Computed values

| Crystal | Functional | Interface energy E_int [J m⁻²] |
|---|---|---|
| PtGe on Ga2AsSb(001) | DFT-r2SCAN | 0.44 |
| ZrCr2/Ge(111) | DFT-r2SCAN | -0.18 |
| Ru2Si/Si(110), with P segregated at the interface | DFT-r2SCAN | -0.43 |
| Nb3Pt/diamond(111) | DFT-r2SCAN | 3.69 |